Zr2WAu (space group Fm-3m) / DFT (PBEsol) / second-order elastic constant C44 73.15 GPa / polycrystalline Poisson's ratio ν (Hill average) 0.349 / polycrystalline longitudinal sound velocity 4.404 km/s / shear sound speed (polycrystalline) 2.119 km/s / Debye characteristic temperature from elastic data 267.7 K
CoTaO3 (space group R-3) / PET-OMat-S (machine-learned potential) / second-order elastic constant C44 47.80 GPa / polycrystalline Poisson's ratio ν (Hill average) 0.345 / polycrystalline longitudinal sound velocity 4.737 km/s / shear sound speed (polycrystalline) 2.304 km/s / Debye characteristic temperature from elastic data 340.1 K
hexagonal Zr2Sn (space group P6_3/mmc) / DFT (PBEsol) / second-order elastic constant C44 48.06 GPa / Drude plasma energy ħω_p averaged over directions 1.928 eV / unscreened plasma frequency along c 2.533 eV / direction-averaged ρλ 50.08 10⁻¹⁶ Ω m² / ρλ along the c-axis 30.75 10⁻¹⁶ Ω m² / polycrystalline Poisson's ratio ν (Hill average) 0.285
Pb3SSe2 (space group P-3m1) / DFT (LDA) / second-order elastic constant C44 53.82 GPa / polycrystalline Poisson's ratio ν (Hill average) 0.266 / polycrystalline longitudinal sound velocity 3.513 km/s / shear sound speed (polycrystalline) 1.982 km/s / Debye characteristic temperature from elastic data 220.1 K
Rb2CdZnAs2 (space group P-6m2) / BEEF-vdW / second-order elastic constant C44 11.28 GPa / polycrystalline Poisson's ratio ν (Hill average) 0.236 / polycrystalline longitudinal sound velocity 3.288 km/s / shear sound speed (polycrystalline) 1.934 km/s / Debye characteristic temperature from elastic data 199.1 K
tetragonal SrCaO2 (space group I4_1/amd) / rigid-ion Morse (force field) / second-order elastic constant C44 36.25 GPa / polycrystalline Poisson's ratio ν (Hill average) 0.268 / polycrystalline longitudinal sound velocity 6.099 km/s / shear sound speed (polycrystalline) 3.433 km/s / Debye characteristic temperature from elastic data 458.1 K
hexagonal TaZrCGe (space group P-6m2) / MACE-MPA-0 (machine-learned potential) / second-order elastic constant C44 110.6 GPa / polycrystalline Poisson's ratio ν (Hill average) 0.299 / polycrystalline longitudinal sound velocity 5.624 km/s / shear sound speed (polycrystalline) 3.012 km/s / Debye characteristic temperature from elastic data 404.4 K
cubic MgTaCu2 (space group Fm-3m) / BEEF-vdW / second-order elastic constant C44 85.75 GPa / polycrystalline Poisson's ratio ν (Hill average) 0.299 / polycrystalline longitudinal sound velocity 4.713 km/s / shear sound speed (polycrystalline) 2.526 km/s / Debye characteristic temperature from elastic data 338.9 K
tetragonal V2Pd3 (space group I4/mmm) / PET-OMat-S (machine-learned potential) / second-order elastic constant C44 94.80 GPa / polycrystalline Poisson's ratio ν (Hill average) 0.308 / polycrystalline longitudinal sound velocity 5.381 km/s / shear sound speed (polycrystalline) 2.832 km/s / Debye characteristic temperature from elastic data 387.5 K
Ir2RhNi (space group I-4m2) / PET-OMat-S (machine-learned potential) / second-order elastic constant C44 180.5 GPa / polycrystalline Poisson's ratio ν (Hill average) 0.286 / polycrystalline longitudinal sound velocity 5.332 km/s / shear sound speed (polycrystalline) 2.921 km/s / Debye characteristic temperature from elastic data 407.0 K
rhombohedral CdZn3Se2Te2 (space group R3m) / Stillinger-Weber (force field) / second-order elastic constant C44 26.46 GPa / polycrystalline Poisson's ratio ν (Hill average) 0.312 / polycrystalline longitudinal sound velocity 4.286 km/s / shear sound speed (polycrystalline) 2.239 km/s / Debye characteristic temperature from elastic data 249.6 K
LaBiO2Br2 (space group P4mm) / PET-OMAD-S (machine-learned potential) (remark: doubtful: it relaxed to a cell whose proportions differ from the given one's by over 8%) / second-order elastic constant C44 1.07 GPa / polycrystalline Poisson's ratio ν (Hill average) 0.331 / polycrystalline longitudinal sound velocity 3.167 km/s / shear sound speed (polycrystalline) 1.591 km/s / Debye characteristic temperature from elastic data 188.2 K
rhombohedral In2Ga2AlN5 (space group R3m) / PET-OMat-S (machine-learned potential) / second-order elastic constant C44 69.10 GPa / polycrystalline Poisson's ratio ν (Hill average) 0.266 / empirical Vickers hardness estimate 12.19 GPa / polycrystalline longitudinal sound velocity 6.573 km/s / shear sound speed (polycrystalline) 3.713 km/s / Debye characteristic temperature from elastic data 520.1 K
tetragonal Nb3Ru4Cu (space group I4/mmm) / SevenNet-0 (machine-learned potential) / second-order elastic constant C44 29.59 GPa / polycrystalline Poisson's ratio ν (Hill average) 0.432 / polycrystalline longitudinal sound velocity 4.965 km/s / shear sound speed (polycrystalline) 1.722 km/s / Debye characteristic temperature from elastic data 234.2 K
hexagonal LiBa2AgP2 (space group P-6m2) / PET-MAD-S 1.6 (machine-learned potential) / second-order elastic constant C44 31.09 GPa / polycrystalline Poisson's ratio ν (Hill average) 0.211 / polycrystalline longitudinal sound velocity 4.352 km/s / shear sound speed (polycrystalline) 2.634 km/s / Debye characteristic temperature from elastic data 293.4 K
rhombohedral Li2MgZnN2 (space group R3m) / PET-MAD-S 1.6+D3(BJ) (machine-learned potential) / second-order elastic constant C44 117.7 GPa / polycrystalline Poisson's ratio ν (Hill average) 0.157 / polycrystalline longitudinal sound velocity 8.168 km/s / shear sound speed (polycrystalline) 5.212 km/s / Debye characteristic temperature from elastic data 801.5 K
tetragonal Pt2NiRu5 (space group I4/mmm) / PET-OMat-S (machine-learned potential) / second-order elastic constant C44 166.5 GPa / polycrystalline Poisson's ratio ν (Hill average) 0.288 / polycrystalline longitudinal sound velocity 5.580 km/s / shear sound speed (polycrystalline) 3.044 km/s / Debye characteristic temperature from elastic data 420.4 K
cubic NbNiSn (space group F-43m) / hybrid DFT (HSE06) / second-order elastic constant C44 71.57 GPa / polycrystalline Poisson's ratio ν (Hill average) 0.302 / polycrystalline longitudinal sound velocity 5.491 km/s / shear sound speed (polycrystalline) 2.922 km/s / Debye characteristic temperature from elastic data 374.2 K
trigonal CdZn4Te5 (space group P3m1) / bond-order (force field) / second-order elastic constant C44 20.48 GPa / polycrystalline Poisson's ratio ν (Hill average) 0.328 / polycrystalline longitudinal sound velocity 3.615 km/s / shear sound speed (polycrystalline) 1.828 km/s / Debye characteristic temperature from elastic data 199.5 K
tetragonal WPt3 (space group P4/mmm) / PET-OMAD-S (machine-learned potential) / second-order elastic constant C44 99.48 GPa / polycrystalline Poisson's ratio ν (Hill average) 0.340 / polycrystalline longitudinal sound velocity 4.397 km/s / shear sound speed (polycrystalline) 2.166 km/s / Debye characteristic temperature from elastic data 293.0 K
tetragonal In2S2Se (space group I4_1md) / PET-OMat-S (machine-learned potential) / second-order elastic constant C44 0.96 GPa / polycrystalline Poisson's ratio ν (Hill average) 0.398 / polycrystalline longitudinal sound velocity 2.433 km/s / shear sound speed (polycrystalline) 1.002 km/s / Debye characteristic temperature from elastic data 105.8 K
PdAlO2 (space group R-3m) / SevenNet-0 (machine-learned potential) / second-order elastic constant C44 44.08 GPa / polycrystalline Poisson's ratio ν (Hill average) 0.328 / polycrystalline longitudinal sound velocity 6.931 km/s / shear sound speed (polycrystalline) 3.508 km/s / Debye characteristic temperature from elastic data 529.8 K
Th4N4I3Br (space group I4mm) / PET-MAD-S 1.6 (machine-learned potential) / second-order elastic constant C44 8.56 GPa / polycrystalline Poisson's ratio ν (Hill average) 0.165 / polycrystalline longitudinal sound velocity 2.754 km/s / shear sound speed (polycrystalline) 1.744 km/s / Debye characteristic temperature from elastic data 191.4 K
NaInRuH6 (space group P312) / MACE-MPA-0 (machine-learned potential) / second-order elastic constant C44 14.12 GPa / polycrystalline Poisson's ratio ν (Hill average) 0.316 / polycrystalline longitudinal sound velocity 4.688 km/s / shear sound speed (polycrystalline) 2.431 km/s / Debye characteristic temperature from elastic data 361.3 K
Ga2Al3N5 (space group R3m) / MACE-MPA-0 (machine-learned potential) / second-order elastic constant C44 93.47 GPa / polycrystalline Poisson's ratio ν (Hill average) 0.250 / empirical Vickers hardness estimate 16.15 GPa / polycrystalline longitudinal sound velocity 8.581 km/s / shear sound speed (polycrystalline) 4.952 km/s / Debye characteristic temperature from elastic data 734.7 K
Mg2Au3Sb (space group P-3m1) / PET-MAD-S 1.6 (machine-learned potential) / second-order elastic constant C44 14.67 GPa / polycrystalline Poisson's ratio ν (Hill average) 0.426 / polycrystalline longitudinal sound velocity 2.866 km/s / shear sound speed (polycrystalline) 1.030 km/s / Debye characteristic temperature from elastic data 129.6 K
trigonal Ti3TaIn2 (space group P-3m1) / PET-MAD-S 1.6 (machine-learned potential) / second-order elastic constant C44 52.86 GPa / polycrystalline Poisson's ratio ν (Hill average) 0.290 / polycrystalline longitudinal sound velocity 4.838 km/s / shear sound speed (polycrystalline) 2.630 km/s / Debye characteristic temperature from elastic data 331.8 K
tetragonal LaTiCu2Ga (space group I-4m2) / PET-MAD-S 1.6 (machine-learned potential) / second-order elastic constant C44 33.10 GPa / polycrystalline Poisson's ratio ν (Hill average) 0.336 / polycrystalline longitudinal sound velocity 4.441 km/s / shear sound speed (polycrystalline) 2.206 km/s / Debye characteristic temperature from elastic data 277.9 K
trigonal In3PAsSb (space group P3m1) / DFT (LDA) / second-order elastic constant C44 23.31 GPa / polycrystalline Poisson's ratio ν (Hill average) 0.308 / empirical Vickers hardness estimate 3.848 GPa / polycrystalline longitudinal sound velocity 4.047 km/s / shear sound speed (polycrystalline) 2.133 km/s / Debye characteristic temperature from elastic data 233.1 K
tetragonal YPd6Si (space group P4/mmm) / MACE-MPA-0 (machine-learned potential) / second-order elastic constant C44 66.15 GPa / polycrystalline Poisson's ratio ν (Hill average) 0.356
Rb5NaS2Te (space group P4/mmm) / DFT (PBEsol) / second-order elastic constant C44 2.03 GPa / ω_max(Γ) of the simulation cell 318.4 cm^-1 / polycrystalline Poisson's ratio ν (Hill average) 0.344 / polycrystalline longitudinal sound velocity 2.777 km/s / shear sound speed (polycrystalline) 1.353 km/s / Debye characteristic temperature from elastic data 124.3 K
Ag2GaAlS4 (space group I-4) / PET-OMAD-S (machine-learned potential) / second-order elastic constant C44 22.01 GPa / polycrystalline Poisson's ratio ν (Hill average) 0.373 / polycrystalline longitudinal sound velocity 4.670 km/s / shear sound speed (polycrystalline) 2.102 km/s / Debye characteristic temperature from elastic data 256.5 K